Calculated properties

At the SOGGA11 level, Ag3PS4 (space group P-43m) (+0.5% biaxial strain in the (111) plane) (remark: without LO-TO splitting) shows an ω_max(Γ) of 437 cm⁻¹.